Br<sub>2</sub>F<sub>2</sub>Ti in Cmmm, (010) biaxial strain, ε = +1% by DFT (LDA) -> ΔE vs. the undeformed cell 2.546 meV per atom, mean in-plane stress σ<sub>∥</sub> (positive = tensile) 1.700 GPa
Al<sub>3</sub>As<sub>6</sub>Ga<sub>4</sub>P in I-4m2 by MACE-MPA-0 (machine-learned potential) -> ΔH<sub>f</sub> -0.4 eV per atom